{"formula": "bare bixbyite Y2O3(111)", "case": "C atom (in C5HF6O2; bonded to H and 2 C) of reacted hexafluoroacetylacetone (enol) (split into C5HF6O2 (on Y) and H (on O)), coverage 0.52 per nm²", "xc": "r²SCAN ΔSCF on r²SCAN+rVV10 geometries", "remark": "not checked against measurements; other products may be lower", "initial-state part of the C 1s shift (relative to C bonded to H and 2 C in gaseous Hhfac) [eV]": -0.12}